Calculated properties

Crystal & Space group & System & Theory & Remark & Result \\
\hline
Sc2S3 & P-1 & interstitial H & HSE06 & - & trap level E$_{t}$ − E$_{v}$ (+1/−1) 1.94 eV; trap depth E$_{c}$ − E$_{t}$ (+1/−1) 0.29 eV \\
monoclinic indium orthotantalate & - & oxygen vacancy, 4g position, fractional coordinates 0.24, 0.12, 0.6, growth environment where the defect forms most readily & r²SCAN with HSE06 band edges & further charges may be stable & formation energy with the Fermi level at midgap 0.92 eV \\
Ga$_{3}$AlN$_{4}$(001) & Pm, no. 6 & top layer GaN, then AlN, from the bulk band edges & r2SCAN & - & electron affinity (EA) 3.06 eV \\
Mg2SnSiP4 & I-4 & O on P's site, in the growth that favours it most & r²SCAN with HSE06 band edges & - & formation energy with the Fermi level at midgap 2.16 eV \\
Sc$_{2}$Al(10$\bar{1}$0) & P6$_{3}$/mmc, no. 194 & top layer half a plane of Sc, then ScAl & r2SCAN & - & μ$_{loc}$ (topmost Sc atoms) 0.22 μB \\
La$_{4}$ON$_{2}$ & R$\bar{3}$m, no. 166 & - & r²SCAN+rVV10 & - & exfoliation energy 84.3 meV/Å²; E$_{exf}$ 141 meV atom⁻¹; exfoliation energy for a more favorable stacking order 85.2 meV/Å²; single-layer electronic density of states at the Fermi energy 0.29 per eV per atom; valence–conduction band overlap in the monolayer 0.65 eV \\
aluminium arsenide & - & Ga$_{\mathrm{i}}$ diffusion, q = +1 & RPA+ on HSE06's orbitals & - & migration energy barrier for 3D percolation 1.28 eV \\
Ag$_{2}$InAlSe$_{4}$(110) & I$\bar{4}$, no. 82 & top layer Se, then AgIn, from the bulk band edges & r²SCAN+rVV10 & - & electron affinity (EA) 4.77 eV \\
AlSiP & P3m1, no. 156 & germanium incorporated on the phosphorus sublattice, on the 1c lattice site with fractional coordinates 2/3, 1/3, 0.42 & r²SCAN with HSE06 band edges & - & number of unpaired electrons in the 0 charge state 1; number of unpaired electrons in the -1 charge state 0.00 \\
beta-gallia & - & hydrogen interstitial & r2SCAN & at or just beyond a band edge in HSE06 & trap level E$_{t}$ − E$_{v}$ (+1/−1) 3.47 eV \\
Th$_{2}$Se$_{5}$ & Pbcn, no. 60 & self-trapped hole polaron & r2SCAN & no self-trapped carrier was found & energy gain upon self-trapping 0.00 eV \\
α-quartz SiO2 & P3221 & Mg on Si's site next to Mg on Si's site & HSE06 & Mg_Si–Mg_Si can rearrange into a lower defect & complex binding energy for Mg$_{\mathrm{Si}}^{-1}$ + Mg$_{\mathrm{Si}}^{-1}$ → (Mg$_{\mathrm{Si}}$-Mg$_{\mathrm{Si}}$)$^{-2}$ (energy released on pairing) 1.18 eV \\
Ru$_{0.733}$Fe$_{0.267}$Si & Pm$\bar{3}$m, no. 221 & configurationally random alloy & r2SCAN & - & alloy mixing energy E$_{mix}$ 36.9 meV atom⁻¹; regular solution parameter Ω 0.377 eV per shared site; crystal density 8.20 g/cm^3; V/V$_{Vegard}$ − 1 1.0 % \\
La-326 & I4/mmm, no. 139 & - & r2SCAN & - & enthalpy of formation -2.78 eV per atom \\
Y$_{6}$RuO$_{12}$(0001) & R$\bar{3}$, no. 148 & top layer 3 O, then 3 O and 3 Y & r2SCAN & - & workfunction 5.61 eV \\
Sr$_{2}$Bi$_{2}$O$_{5}$ & P2$_{1}$/m, no. 11 & chlorine incorporated on the oxygen sublattice, 4f site at (0.19, 0.51, 0.93) & r²SCAN with HSE06 band edges & - & number of unpaired electrons in the +1 charge state 0.00; number of unpaired electrons in the 0 charge state 1; number of unpaired electrons in the -1 charge state 0.00 \\